DFT results

r2SCAN meta-GGA gives Fe3CoPdNi (P3m1) a magnetic moment of 1.91 μB per atom.